Simulation summary

When a freestanding sheet of SnSSe [No. 6] (2 ML) is calculated with HSE06@PBE (remark: doubtful), the electron affinity is 4.89 eV.
We ran DFT-PBE on a (010)-oriented Ge₂BiSbTe₅ surface [No. 8] (6.2 Å slab) and found that its electron affinity is 3.77 eV.
When a (112̄0)-oriented CuPt-ordered GaInSb₂ surface [No. 160] (6.8 Å slab) is calculated with DFT-r2SCAN, the electron affinity is 4.51 eV.
When a (001)-oriented K₃Cl₂Br surface [No. 71] (20.7 Å slab) is calculated with DFT-PBE, the electron affinity is 1.41 eV.
We ran HSE06@PBE on a (101̄0)-oriented Ga₃In₂AlAs₆ surface [No. 157] (12.3 Å slab) and found that its electron affinity is 3.68 eV.
We ran revPBE+D3(BJ) on a (010)-oriented beta-LiAsSe₂ surface (13.5 Å slab) and found that its electron affinity is 4.41 eV.
When the (11-20) surface of In2PAs [R3m] (4.3 Å film) is calculated with DFT-PBE, the electron affinity is 3.57 eV.
When a (112̄0)-oriented YLa₃O₆ surface [No. 156] (5.8 Å slab) is calculated with r²SCANh, the electron affinity is 0.77 eV.
When a freestanding sheet of Mo₂W₂S₇Se [No. 6] (1-layer slab) is calculated with PBE0@PBE (remark: doubtful), the electron affinity is 3.16 eV.
When a (100)-oriented CdBaAsF surface [No. 129] (4.4 Å slab) is calculated with PBE0@PBE, the electron affinity is 2.28 eV.
We ran DFT-PBEsol on a (101̄0)-oriented GaSc₂N₃ surface [No. 164] (10.8 Å slab) and found that its electron affinity is 3.27 eV.
We ran DFT-PBEsol on a (110)-oriented B1 rubidium bromide surface (12.1 Å slab) and found that its electron affinity is 1.70 eV.